Calculated properties

compound	space group	case	theory	remark	result
NiSc	Pm-3m, cubic	biaxial ε∥ = -1.5%, (001) plane	DFT-LDA	doubtful	energy relative to the unstrained cell 4.552 meV/atom
K2MnPI	Ima2, orthorhombic	biaxial ε∥ = +1%, (100) plane	MACE-MPA-0 (machine-learned potential)	not the ground state	energy relative to the unstrained cell 0.775 meV/atom; mean in-plane stress, positive in tension 0.359 GPa
Pt3In5Al	P3m1, trigonal	under uniaxial strain of -1% in the [0001] direction	MACE-MPA-0 (machine-learned potential)	-	energy relative to the unstrained cell 0.555 meV/atom; uniaxial stress, positive in tension -0.819 GPa
Co2PdNi4	R-3m, rhombohedral	biaxial ε∥ = +1.2%, (0001) plane	EAM (force field)	-	energy relative to the unstrained cell 3.330 meV/atom; mean in-plane stress, positive in tension 3.648 GPa
InGa5N6	P31m, trigonal	biaxial ε∥ = -1%, (10-10) plane	PET-MAD-S 1.6+D3(BJ) (machine-learned potential)	-	energy relative to the unstrained cell 2.550 meV/atom; mean in-plane stress, positive in tension -3.524 GPa
HfZr2TiO8	Cmm2	-4.5% biaxial strain in the (001) plane, other dimensions held	PET-OMAD-S+D3(BJ) (machine-learned potential)	-	energy relative to the unstrained cell 77.14 meV/atom; mean in-plane stress, positive in tension -25.82 GPa
LaBiFe2O6	R3, rhombohedral	-4.5% (11-20) biaxial strain, out-of-plane dimension fixed	PET-OMat-S+D3(BJ) (machine-learned potential)	-	energy relative to the unstrained cell 38.17 meV/atom; mean in-plane stress, positive in tension -6.227 GPa
Zn2Sc2O5	P6_3/mmc, hexagonal	biaxial ε∥ = -0.75%, (11-20) plane	MACE-MPA-0 (machine-learned potential)	-	energy relative to the unstrained cell 0.833 meV/atom; mean in-plane stress, positive in tension -1.411 GPa
FeNi2	Cmmm, orthorhombic	biaxial ε∥ = +0.75%, (100) plane	PET-OMat-S (machine-learned potential)	-	energy relative to the unstrained cell 0.814 meV/atom; mean in-plane stress, positive in tension 1.506 GPa
Li2TaNbO6	R3	+1.2% shear strain between [0001] and [1-100]	SevenNet-0 (machine-learned potential)	-	energy relative to the unstrained cell 0.089 meV/atom; shear stress 0.206 GPa
YScInN3	P3m1, trigonal	biaxial ε∥ = -1.5%, (0001) plane	DFT (PBE)	-	energy relative to the unstrained cell 7.379 meV/atom; mean in-plane stress, positive in tension -6.153 GPa
orthorhombic tridymite (silicon(IV) oxide)	C222_1, orthorhombic	under uniaxial strain of +2% in the [001] direction	non-SCC DFTB (tight binding)	-	energy relative to the unstrained cell 0.552 meV/atom; uniaxial stress, positive in tension 0.508 GPa
WSe2 (tungsten(IV) selenide)	-	2D sheet, in-plane εxx = εyy = +2%	MACE-MPA-0+D3(BJ) (machine-learned potential)	-	energy relative to the unstrained cell 10.43 meV/atom; mean in-plane stress, positive in tension 2.578 N/m
half-Heusler yttrium palladium bismuthide	-	+3% strain along the [110] axis, no transverse cell relaxation	r2SCAN meta-GGA	-	energy relative to the unstrained cell 9.207 meV/atom; uniaxial stress, positive in tension 3.886 GPa
MoTe2 (molybdenum(IV) telluride)	-	2D sheet, in-plane εxx = εyy = +1.5%	PET-OMat-S (machine-learned potential)	-	energy relative to the unstrained cell 5.227 meV/atom; mean in-plane stress, positive in tension 1.480 N/m
zinc-blende GaP	F-43m	-3% biaxial strain in the (001) plane	PBEsol+D3(BJ)	-	energy relative to the unstrained cell 17.08 meV/atom; mean in-plane stress, positive in tension -4.633 GPa